First-principles data

With r2SCAN+rVV10, we obtain for a (11-20) slab of Ag4Se8Sn3 in R-3m, no. 166 an E_surf of 0.44 J m⁻².
As measured, Y2Si2O7 (phase not stated) has a density of 4.06 g/cm³. Calculations on y-yttrium disilicate with r²SCAN yield a mass density of 4.06 g/cm³, an energy relative to the most stable decomposition products of 6 meV/atom and an E_coh per atom of 6.91 eV per atom.
Calculations on barium dititanate in C2, no. 5 with r²SCAN yield a magnetization M of 0.00 μB/atom.
Calculations on a (100) slab of HfMoO4 in Cmmm, no. 65 with r²SCAN yield a vacuum work function of 5.19 eV.